DFT results

Crystal  System  Theory  Remark  Molecular adsorption energy (negative if bound) [eV]
amorphous SiO2 with 4.1 OH per nm²  MoF6 adsorbed on a full inhibitor layer of trimethoxy(propyl)silane (bound by Si(nPr)(OMe)3 + H* → SiC5H13O2* + CH4O; 2.8 per nm²), less one molecule per cell,, 1.45 nm² cell  HSE06-D3(BJ)//r²SCAN+rVV10  not checked against measurements; one patch of a glass that a learned potential made; the slab has a lower form  -0.53
amorphous Si3N4 with 4.3 NH2 and 4.3 NH per nm²  MoCl5 adsorbed on a full inhibitor layer of 1,2,4-triazole (bound by triazole + NH2* → C2H2N3* + NH3; 3.4 per nm²), less one molecule per cell,, 1.16 nm² cell  optB88-vdW//r²SCAN+rVV10  not checked against measurements; one patch of a glass that a learned potential made; the slab has a lower form  -1.66
TiN (100), bare  (1-ethyl-1,4-cyclohexadiene)(ethylbenzene)ruthenium adsorbed on a full inhibitor layer of butylphosphonic acid (bound by BuPO3H2 → PC4H10O3* + ½ H2; 5.6 per nm²), less one molecule per cell,, 1.78 nm² of surface per supercell  rev-vdW-DF2//r²SCAN+rVV10  not checked against measurements; its electronic state is in doubt  -0.52
W (110), bare  HfI4 adsorbed on a full inhibitor layer of pyridine (bound by pyridine → C5H4N* + ½ H2; 4.7 per nm²), 1.48 nm² of surface per supercell  optB88-vdW//r²SCAN+rVV10  not checked against measurements  -0.62
a-Al2O3 (7.2 OH/nm²)  SiHCl3 adsorbed, 1.11 nm² of surface per supercell  r²SCAN+rVV10  not checked against measurements; includes a surface proton's move; one patch of a glass that a learned potential made; the slab has a lower form  -1.03
Cu (111), bare  tricarbonyl(2,3-dimethylbutadiene)ruthenium adsorbed on a full inhibitor layer of 3-hexyne (bound by hexyne → C6H9* + ½ H2; 2.7 per nm²), 1.48 nm² of surface per supercell  rev-vdW-DF2//r²SCAN+rVV10  not checked against measurements  -0.52
Ru (0001), bare  trimethylaluminium adsorbed on a full inhibitor layer of bis(dimethylamino)dimethylsilane (bound by SiMe2(NMe2)2 → SiC6H17N2* + ½ H2; 1.9 per nm²), less one molecule per cell,, 1.57 nm² of surface per supercell  rev-vdW-DF2//r²SCAN+rVV10  not checked against measurements  -1.63
hydroxylated monoclinic ZrO2 (-111) surface with a bridging OH density of 4.5 nm⁻²  tricarbonyl(trimethylenemethane)ruthenium adsorbed on a full inhibitor layer of (dimethylamino)trimethylsilane (bound by SiMe3(NMe2) + H* → SiC3H9* + C2H7N; 3.0 per nm²), 1.33 nm² of surface per supercell  optB88-vdW//r²SCAN+rVV10  not checked against measurements  -0.59
Mo (110), bare  HfCl4 adsorbed on a full inhibitor layer of trimethoxy(propyl)silane (bound by Si(nPr)(OMe)3 → SiC5H13O2* + CH2O* + ½ H2; 2.0 per nm²), 1.54 nm² of surface per supercell  r²SCAN+rVV10  not checked against measurements; it binds more strongly between the inhibitors  -0.49
amorphous HfO2 with 6.7 OH per nm²  dimethylbis(methylcyclopentadienyl)hafnium adsorbed on a full inhibitor layer of aniline (bound by aniline + OH* → C6H6N* + H2O; 4.2 per nm²), less one molecule per cell,, 1.19 nm² cell  optB88-vdW//r²SCAN+rVV10  not checked against measurements; one patch of a glass that a learned potential made  -1.05